Simulation summary

Ag<sub>2</sub>HgSiSeTe<sub>3</sub> (P1) | DFT-HSE06 (remark: doubtful: it includes the strain energy of another functional's geometry) | total energy with respect to the Cm configuration with 67% unlike-atom pairs 61.91 meV/atom